Simulation summary

α-cristobalite SiO2(101) with 4.9 single silanols per nm², gain peak (mostly the antisymmetric Si-O stretch of O bonded to two Si) in the infrared difference spectrum (after less before, reacting groups only, field normal to the surface, 20 cm-1 line width) of the step O-SiMe3* + SiH2(NEt2)2 → O-SiH2(NEt2)* + SiMe3(NEt2) (earlier: SiMe3(NMe2) binds at O-H and loses NMe2 as HNMe2), 1.6 nm² cell; r²SCAN+rVV10 (remark: such values missed their lab check in r2SCAN+rVV10; the product may have lower forms); harmonic wavenumber 1140 cm⁻¹